Calculated properties

Calculations on an M-phase (P21/c) HfO₂ (1̄01) film with 8 layers of metal ions and vacuum on both sides (with 2 × (O replaced by 2 F) on each face per 35 Å² cell) with r2SCAN+rVV10 (remark: not checked against measurements) yield an effective coordination number in cation layer 1 (counted from the surface, mean of both faces) of 5.8, an effective coordination number in cation layer 2 (counted from the surface, mean of both faces) of 6.7, an effective coordination number in cation layer 3 (counted from the surface, mean of both faces) of 6.7 and an effective coordination number in cation layer 4 (counted from the surface, mean of both faces) of 6.7.